Simulation summary

Compound  Case  Functional  Remark  Quadrupole coupling C_Q of ¹¹⁵In [MHz]
amorphous InGaZnO4 (cooled at 270 K/ps)  In atom (bonded to 5 O at 2.03 to 2.27 Å), defect-free, quenched sample 6  HSE06 on r2SCAN geometries  such values missed their lab check, which had only other elements; a learned potential made the glass  -254